Compound; Symmetry; Case; Functional; Result
ScInYN3; P-3m1; C substituting for N (next to 6 In), 5.56% C; r2SCAN+rVV10; "total magnetic moment per cell 1 μ_B; maximum local spin moment 0.242 μ_B"
FePTe3; R-3; 2D form, 1L; rev-vdW-DF2; heat of formation 0.08 eV per atom
HfTiN2; P4/mmm; (110) surface, 4.3 Å film; DFT-LDA; surface formation energy 1.80 J m-2
(11-20) NiGe surface; R-3m; 8.4 Å slab; DFT-LDA; DOS near EF (about ±0.2 eV) 0.570 states/eV per atom